First-principles data

| compound | space group | system | functional | result |
|---|---|---|---|---|
| AlAs₃In₃Sb | Pmm2 | - | DFT-HSE06 | longest distance from As to its first shell of neighbours 2.674 Å |
| RbK3Zn2As2H2 | Pm | -2.4% uniaxial strain along [001] | DFT-r2SCAN | longest distance from As to its first shell of neighbours 2.415 Å; mean transverse strain 0.503 % |
| As₃PSc₄ | Cmmm | - | DFT-r2SCAN | longest distance from As to its first shell of neighbours 2.746 Å |
| GaAl3Sb3As | Pmm2 | +0.75% biaxial strain in the (100) plane | DFT-HSE06 | longest distance from As to its first shell of neighbours 2.543 Å; strain normal to the (100) plane -0.420 % |